Computed values

Ti3GaAl2 (space group C2/m), (100) surface, 8.4 Å film by r2SCAN -> density of states within about 0.2 eV of the Fermi energy 1.083 states/eV per atom
W2GeSi3 (space group P21/m), (001) surface, 7.9 Å film by HSE03+SOC -> calculated bandgap energy 0.00 eV
Pt2ZrSr (space group P4/mmm, #123), (110) slab, 4.8 Å thick film by HISS (remark: doubtful: it includes the strain energy of another functional's geometry) -> γ_surf 0.91 J/m²
AgAl (space group P3m1), Zn substituting for Al (site 1 of 3), 8.33% Zn by HSE06 -> density of states within about 0.4 eV of the Fermi energy 0.270 states/eV per atom
BiCdRbBrCl5 (space group P1, #1) by LAK (remark: doubtful: it includes the strain energy of another functional's geometry) -> E_f -1.55 eV atom⁻¹
FeBaO3 (space group Pm-3m, #221), rubidium at the barium position (Rb_{Ba}), site fraction 1/7 by PBEsol+DMFT -> maximum long-time d-shell magnetic moment in the paramagnetic phase 3.748 μB, largest unscreened (instantaneous) d-shell local moment 3.913 μB
Ag2BaBSe4 (space group I-42m, #121), (100) slab, 13.6 Å thick film by r2SCAN -> mean nearest-neighbour distance 2.355 Å, film thickness measured between the outermost atomic centers 12.84 Å, minimum nearest-neighbour distance 2.048 Å
NiAs-type CuSn (space group P63/mmc, #194), arsenic at the copper position (As_{Cu}), 6.25% As doping by r²SCAN+D3(BJ) -> density of states within about 0.4 eV of the Fermi energy 0.336 states/eV per atom
RhMgSb (space group F-43m, #216), (110) slab, 8.7 Å thick film by r²SCAN+SOC -> density of states within about 0.2 eV of the Fermi energy 0.542 states/eV per atom
AlZr4As (space group P4/mcc, #124), (101) slab, 8.4 Å thick film by PBEsol -> density of states within about 0.2 eV of the Fermi energy 0.924 states/eV per atom
GaSc3O (space group Pm-3m, #221), neutral gallium on the scandium site (Ga_{Sc}), 40-atom supercell, referenced to the pure elements by LDA (remark: doubtful: it includes the strain energy of another functional's geometry) -> energy of formation 2.22 eV
ZnCu2RuY4 (space group R-3m, #166) by PBEsol -> lowest optical phonon frequency at Γ (imaginary shown as negative) 77.52 cm-1